interstitial O near the interface of amorphous Al2O3 on amorphous SiO2 (2.0 Å into the amorphous Al2O3 from interface 1, bonded to 3 Al at charge +2, bonded to 4 Al at charge -2) was studied in HSE06 (remark: one site in one model; a metastable level; the glass itself may hold the carrier; includes a wider rearrangement of the stack; not converged with the cell's size; an unsure charge correction; this method missed its lab check; includes rebonding), where its vertical trap level E$_T$ − E$_V$(a-Al$_2$O$_3$) for charge -1 → -2 equals 3.22 eV, its Franck-Condon relaxation energy in charge state -2 after the vertical transition from -1 equals 2.46 eV and its ΔQ = (Σ m$_i$ ΔR_i²)^½ between charge states -1 and -2 equals 17.1 amu^½ Å.